[r2SCAN+rVV10] bare Ru(0001) surface, surface Ru atom (bonded to 9 Ru, and to Cl of the adsorbate; level with the adsorbate-free surface's top heavy atom; one of 5 alike) beside reacted Si(nPr)Cl3 (split into C3H7Cl2Si (on Ru) and Cl (on Ru)), adsorbed at an areal density of 0.99/nm² (remark: other products may be lower): length of the shortest ruthenium–ruthenium bond = 2.59 angstrom, upper end of the Ru–Ru bond-length range = 2.73 angstrom, r(Ru_surf–Cl_ads) = 2.49 angstrom